First-principles data

Task: estimate the DD-PBE0 on HSE06 geometries result for a scandium dopant on a hafnium site (Sc_Hf) in polar orthorhombic hafnium oxide (space group Pca2₁, #29) (charge +1, spin 1, about C1 symmetry, nucleus: O with 3 Hf at 2.02 to 2.22 Å, 2.57 Å from the atom with the most spin) (remark: a lower, rearranged state exists; the electron may be partly the host's own).
Answer: isotropic ¹⁷O hyperfine coupling a -6.80 MHz, axial ¹⁷O hyperfine coupling b (A∥ = a + 2b) -7.94 MHz, quadrupole coupling eQVzz/h of ¹⁷O 2.06 MHz and net spin on the atom (in its Voronoi cell) 0.092 electrons